SnAl₂Mg₃O₈ (space group Cm) by AM05 → calculated Eg^dir 2.957 eV
zinc blende cadmium selenide (space group F-43m), in the CdS lattice by DFT-HSE06 → calculated Eg^dir 1.431 eV; vs experiment: unstrained CdSe (zincblende, F-43m): band gap 1.7 eV (300 K)
AlSb (space group F-43m), +0.5% uniaxial strain along [111] by GW (G0W0@PBE) → calculated Eg^dir 2.239 eV; vs experiment: unstrained AlSb (F-43m): smallest direct gap 2.2 eV
SnHfSr₂O₆ (space group I4/m), (001) plane strained biaxially by -3% by HSE06@PBE → calculated Eg^dir 6.457 eV
27R-silicon carbide, uniaxial strain ∥ [1-100]: -0.8% by DFT-PBEsol → calculated Eg^dir 3.055 eV; vs experiment: unstrained SiC (3C, F-43m): smallest direct gap 6.0 eV (298 K)
YOI (yttrium oxyiodide) (space group P4/nmm), in the BiOI lattice by GW (G0W0@PBE) → calculated Eg^dir 5.065 eV
Zr₂SnBaO₆ (space group Pmm2) by PW91 → calculated Eg^dir 3.129 eV
GeSi₅C₆ (space group P3m1), in the PbSi₅C₆ lattice by PBE0 → calculated Eg^dir 4.840 eV